Q: What does RPBE//rev-vdW-DF2 give for the reaction MoI* → Mo* + I* on Mo/N-terminated β-Mo2N(001)?
A: The Ea from the adsorbed reactant is 0.10 eV.

Q: What does r2SCAN+rVV10//rev-vdW-DF2 give for the reaction MoHCp(CO)* → MoCp(CO)* + H* on Mo(110) (remark: the same calculation in rev-vdW-DF2 missed its lab check)?
A: The Ea from the adsorbed reactant is 0.41 eV.

Task: estimate the rev-vdW-DF2 result for the dissociation of HfCl2* into HfCl* and Cl* on the Si-terminated HfSi(210) surface (lattice parameters b < c < a) (remark: this method missed its lab check).
Answer: Ea from the adsorbed reactant 1.35 eV

Task: estimate the optB88-vdW//rev-vdW-DF2 result for the reaction Ru(EtCp)(dmpd)* → Ru(cyclo[C(CHCH3)CHCHCHCH])(dmpd)* + H* on Ru(0001) precovered with 0.6 (EtCp) per nm² (1.59 nm² cell, dmpd: 2,4-dimethylpentadienyl) (remark: the same calculation in rev-vdW-DF2 missed its lab check on clean surfaces' barriers).
Answer: Ea from the adsorbed reactant 0.52 eV and ETS(covered) − ETS(clean), both relative to the gas phase 0.24 eV

Q: What does optB88-vdW//rev-vdW-DF2 give for the reaction Al(N(CH3)2)(Cp)* → Al(Cp)* + N(CH3)2* on Al-terminated γ-TiAl(110) (remark: the same calculation in rev-vdW-DF2 missed its lab check)?
A: The Ea from the adsorbed reactant is 0.92 eV.

Task: estimate the rev-vdW-DF2 result for the reaction SiH3F* → SiH3* + F* on Si-terminated tetragonal MoSi2(112) (remark: this method missed its lab check).
Answer: Ea from the adsorbed reactant 0.67 eV and transition-state level on the energy profile, with the gas-phase reactant as zero 0.38 eV

Task: estimate the optB88-vdW//rev-vdW-DF2 result for the reaction Rh(acac)(CO)2* → Rh(CH3C(O)CHC(CH2)O)(CO)2* + H* on Rh(111) precovered with 5.1 H per nm² (1.57 nm² cell, acac: acetylacetonate) (remark: the same calculation in rev-vdW-DF2 missed its lab check on clean surfaces' barriers).
Answer: Ea from the adsorbed reactant 0.48 eV, transition-state level on the energy profile, with the gas-phase reactant as zero -2.73 eV and ETS(covered) − ETS(clean), both relative to the gas phase 0.11 eV

Q: What does rev-vdW-DF2 give for the reaction CH3CO* → CH3C* + O* on Ni/Si-terminated NiSi(111) (remark: this method missed its lab check)?
A: The Ea from the adsorbed reactant is 0.59 eV.

Task: estimate the r2SCAN+rVV10//rev-vdW-DF2 result for F loss from SiCl2F2* to give SiCl2F* and F* on Si-terminated C49-TiSi2(021) (a axis shortest, b axis longest) (remark: the same calculation in rev-vdW-DF2 missed its lab check).
Answer: Ea from the adsorbed reactant 0.89 eV and transition-state level on the energy profile, with the gas-phase reactant as zero 0.58 eV

Task: estimate the rev-vdW-DF2 result for AlH2(N(CH3)3)(a) → AlH(N(CH3)3)(a) + H(a) on NiAl (110) with Al/Ni termination (remark: this method missed its lab check).
Answer: Ea from the adsorbed reactant 0.16 eV

Task: estimate the rev-vdW-DF2 result for the reaction HCl* → Cl* + H* on Al-terminated θ-CuAl2(001) (remark: this method missed its lab check).
Answer: Ea from the adsorbed reactant 0.06 eV and transition-state level on the energy profile, with the gas-phase reactant as zero -0.17 eV

Q: What does optB88-vdW//rev-vdW-DF2 give for H atom transfer from adsorbed CH2CHC to the Al-terminated Al3Ti(110) surface, leaving CHCHC* (remark: the same calculation in rev-vdW-DF2 missed its lab check)?
A: The Ea from the adsorbed reactant is 1.38 eV.

Q: What does RPBE//rev-vdW-DF2 give for SiH2OC(CH3)(CHC(CH3)(O))(a) fragmentation to acac(a) + SiH2(a) on (111)-oriented NiSi2 with a terminating layer of Si (acac: acetylacetonate)?
A: The Ea from the adsorbed reactant is 0.76 eV.

Task: estimate the r2SCAN+rVV10//rev-vdW-DF2 result for the reaction P2* → 2 P* on Ru/Si-terminated CsCl-type RuSi(110) (remark: the same calculation in rev-vdW-DF2 missed its lab check).
Answer: Ea from the adsorbed reactant 0.52 eV

Q: What does r2SCAN+rVV10//rev-vdW-DF2 give for the reaction SiH2OC(CH3)(CHC(CH3)(O))* → acac* + SiH2* on Ir(111) (acac: acetylacetonate) (remark: the same calculation in rev-vdW-DF2 missed its lab check; a pose with a barely broken bond is lower; only an estimate, as no saddle converged; further bonds break past the saddle; the top lies below the separated reactants or products)?
A: The Ea from the adsorbed reactant is 0.06 eV.

Task: estimate the rev-vdW-DF2 result for the dissociation of adsorbed SiHCH3 into adsorbed SiCH3 and H on Co(0001) (remark: this method missed its lab check).
Answer: Ea from the adsorbed reactant 0.00 eV